Simulation summary

compound & symmetry & case & method & remark & result \\
\hline
copper dialuminide & I4/mcm & hydrogen in an interstitial position, another low site, H next to 2 Al, 1.40 Å from the nearest ideal Al site & r²SCAN & not checked against measurements & relative energy (above r2SCAN's most stable site, which has H next to 2 Al; without zero-point energy) 0.00 eV \\
t-HfO2:Al (P42/nmc) with 12.5% Al on the cation sublattice and 3.12% charge-compensating V_O on the O sublattice & - & clamped to the polar phase's (111) plane at -2% biaxial strain, in its own lowest orientation, one quasi-random Hf28Al4O62 cell & r²SCAN+rVV10 & the tetragonal cell is distorted, and is tetragonal only on average & mean Bader charge of Al 2.58 e; mean Bader charge of Hf 2.73 e; mean Bader charge of O -1.40 e \\
Zn-Ta co-doped wurtzite AlN with 16.7% Zn and 8.33% Ta on the cation sites & - & stress-free, one quasi-random Al36Zn8Ta4N48 cell & r²SCAN & not checked against measurements & lattice constant a 3.165 Å; lattice constant c 5.051 Å \\
gaseous HfF(NMe2)2⁺ & - & singlet, cation of: bis(dimethylamido)fluorohafnium & ωB97X-D3(BJ) & - & zero-point energy 4.549 eV \\
the gas-phase reaction [Sc(iPr)3]2 → 2 Sc(iPr)3 & - & - & ωB97M-V//PBE0-D3(BJ) & not checked against measurements & dissociation enthalpy at 298 K 189.1 kJ/mol; Gibbs energy of reaction at 298 K and 1 bar 122 kJ/mol; Gibbs energy of reaction at 500 K and 1 bar 75 kJ/mol; Gibbs energy of reaction at 700 K and 1 bar 30 kJ/mol \\
NH2* on Ir(211) & - & 1.09 nm² cell & RPBE//rev-vdW-DF2 & at best metastable in rev-vdW-DF2; lies above a mixture of thinner and denser layers in rev-vdW-DF2 & mean formation energy per adsorbate (16.4 per nm², against NH3(g) and H2(g)) 1.07 eV \\
(La, Ga)-codoped Hf0.5Zr0.5O2 in the antipolar Pbca structure (3.12% and 3.12% cation substitution, respectively, with compensating vacancies at 1.56% of O sites) & - & stress-free, one quasi-random Hf15Zr15LaGaO63 cell & r²SCAN & not checked against measurements & energy relative to the polar Pca21 phase -14.4 meV per formula unit \\
clean RuAl(110) & - & Pt atom (in C8H12Pt; bonded to 3 C, and to Al and 2 Ru of the surface) of reacted Pt(MeCp)Me3 (split into C8H12Pt (on Al and Ru), CH3 (on Al and Ru) and H (on Ru)), coverage 1.00 per nm² & RPBE ΔSCF on r²SCAN+rVV10 geometries & its lab check passed, but had no case like this; its calibration, in a metal, may not carry over; other products may be lower; less sure for a transition metal in a compound & core-level Pt 4f7/2 binding energy (from the Fermi level, calibrated to one measured line) 72.04 eV \\
diamond cubic silicon & Fd-3m & aluminum-vacancy complex, charge -2, spin 1/2, about C2h symmetry, nucleus: Si with 3 Si at 2.35 to 2.41 Å and 1 Al at 2.74 Å, with the most spin, mean of 4 alike & DD-PBE0 on HSE06 geometries & - & net spin on the atom (in its Voronoi cell) 0.124 electrons \\
aqueous Mo-O scission with F⁻ as the etching species (MoO2(OH)-OMoO2OH cluster for MoO3) & - & 3 further explicit waters, etchant at 1 mol/L, a path on which the metal first binds the new group & DLPNO-CCSD(T)/CBS//B3LYP-D4 plus ωB97M-V/SMD solvation & this method missed its lab check; includes the metal's uptake of water; the metal may hold too few waters; forms with a further bridge, which can be much lower, were left out & Gibbs energy of the reactant complex relative to the separated reactants (25 °C) -16.3 kJ/mol; Gibbs energy of the first transition state relative to the separated reactants (Mo-F forms and H transfer, 25 °C) -1.1 kJ/mol; Gibbs energy of the intermediate relative to the separated reactants (with the bond whole and a new group other than water on the metal, 25 °C) -31.0 kJ/mol; Gibbs energy of the product complex relative to the separated reactants (25 °C) -1.4 kJ/mol \\
a-InGaZnO4 (cooling rate 3 K/ps) & - & Ga atom (bonded to 4 O at 1.81 to 1.90 Å), defect-free, quenched sample 3 & LAK on r²SCAN geometries & such values missed their lab check; a learned potential made the glass & quadrupole coupling C_Q of ⁷¹Ga 16.7 MHz \\
Ni3In2S2 & R-3m & r2SCAN structure & r²SCAN+SOC + Boltzmann transport with a constant mean free path & not checked against measurements & transverse orbital magnetoresistance Δρ/ρ (averaged over three axes, with field times mean free path at 100 T nm) 2.5 %; transverse orbital magnetoresistance Δρ/ρ (averaged over three axes, with field times mean free path at 1000 T nm) 58 %; longitudinal orbital magnetoresistance Δρ/ρ (averaged over three axes, with field times mean free path at 100 T nm) 2.0 %; longitudinal orbital magnetoresistance Δρ/ρ (averaged over three axes, with field times mean free path at 1000 T nm) 38 % \\
HfO2 in the monoclinic P21/c structure, Sc content 6.25% of cation sites, oxygen-vacancy content 1.56% compensating and 1.56% uncompensated, per oxygen site & - & stress-free, one quasi-random Hf30Sc2O62 cell & LDA & not checked against measurements & mean static permittivity (at fixed strain) 17.5; mean optical permittivity 5.17; lowest principal static permittivity (at fixed strain) 14.6; middle principal static permittivity (at fixed strain) 18.1; highest principal static permittivity (at fixed strain) 19.8 \\
coherent epitaxial Cu film on Rh(111) & - & - & r²SCAN+rVV10 & this method missed its lab check on wetting; the slab's magnetism may be an artefact & energy per atom to add monolayer 1 from the unstrained bulk metal (negative if it wets) -0.13 eV; energy per atom to add monolayer 2 from the unstrained bulk metal -0.01 eV; energy per atom to add monolayer 3 from the unstrained bulk metal 0.06 eV; change in surface energy from the first monolayer, against the bulk metal -0.34 J/m²; binding energy per atom of the first monolayer against free atoms (positive if bound) 4.27 eV; energy per atom to bury the first monolayer under the substrate's top layer 0.24 eV \\
Me2NNH2 adsorbed on bare Cu(111) & - & coverage 1.14 per nm², intact & vdW-DF2 & the same calculation in r2SCAN+rVV10 missed its lab check & adsorption energy (negative if bound) -0.58 eV \\
gaseous Al(Me-amd)⁻ & - & doublet, anion of: (N,N'-dimethylacetamidinato)aluminium & ωB97X-D3(BJ) & the ion is at best metastable & Hirshfeld charge on the Al atom -0.19 e; Hirshfeld charge on the N,N'-dimethylacetamidinato ligand -0.81 e; Hirshfeld spin population on the Al atom 0.21; Hirshfeld spin population on the N,N'-dimethylacetamidinato ligand 0.79 \\
gaseous AsMe3 & - & name: trimethylarsine & r²SCAN-D4//ωB97X-D3(BJ) & - & adiabatic ionization energy 7.86 eV \\
the gas-phase ion-pair formation e⁻ + YH2(OH) → YH2⁺ + OH⁻ + e⁻ & - & - & CCSD(T)//ωB97X-D3(BJ) & not checked against measurements & thermochemical threshold energy at 0 K 10.14 eV \\
amorphous In-Ga-Zn oxide (In:Ga:Zn = 5:1:3) & - & In atom (bonded to 6 O at 2.07 to 2.61 Å), defect-free, quenched sample 2 & HSE06 on r²SCAN geometries & such values missed their lab check, which had only other elements; a learned potential made the glass & quadrupole coupling C_Q of ¹¹⁵In -296 MHz \\
rutile SnO2 & P42/mnm & Fe on Sn's site, charge 0, spin 2, about D2h symmetry, nucleus: O with 2 Sn at 2.03 to 2.04 Å and 1 Fe at 2.06 Å, 2.06 Å from the atom with the most spin, mean of 2 alike & HSE06 & - & net p spin on the atom (in its PAW sphere) 0.085 electrons \\
gas-phase reaction Ag(iPr-fmd) → Ag + iPr-fmd & - & iPr-fmd: N,N'-diisopropylformamidinato & a collision-limit estimate on r²SCAN-D4//PBE0-D3(BJ) & not checked against measurements & log10 of an upper bound on the high-pressure rate constant in s⁻¹ (200 °C) -3.7; log10 of an upper bound on the high-pressure rate constant in s⁻¹ (300 °C) 0.0; log10 of an upper bound on the high-pressure rate constant in s⁻¹ (400 °C) 2.6 \\
a Si dangling bond (backed by two Si and one O) near the interface of SiO2 on Si0.75Ge0.25(001) strained to Si & - & 0.7 Å into the Si0.75Ge0.25 from interface 2, total charge -1, reaction: Si-H + H in a bond of the channel → bare Si + H2 & HISS + transition-state theory with a kT/h prefactor & one path at one site in one model; the bonds that change differ from those named; the same calculation in HSE06 missed its lab check & log10 of the zero-point-corrected forward rate per second (at 125 °C) -1.0; log10 of the zero-point-corrected forward rate per second (at 400 °C) 4.9 \\
gas-phase dissociative ionization e⁻ + CF3COMe → CH3C(O)CF2⁺ + F + 2 e⁻ & - & parent molecule: 1,1,1-trifluoroacetone & B2GP-PLYP-D3(BJ)//ωB97X-D3(BJ) & this method's mean absolute error is over its lab check's limit & thermochemical threshold energy at 0 K 13.58 eV \\
Si–C bond scission in Si(CH3)2(OH)-CH3, a molecular model of low-k organosilicate glass, via acidic hydrolysis with H3O⁺ in water & - & 3 further explicit waters, etchant at 1 mol/L, dissociative path & r²SCAN-D4/SMD//B3LYP-D4 & this method missed its lab check; in ωB97M-V/SMD it lies below a neighboring minimum, so is no barrier from that side; probably too high, as the hydronium must stay beside the bond & Gibbs energy of the second transition state relative to the separated reactants (H transfer, 25 °C) 102.9 kJ/mol \\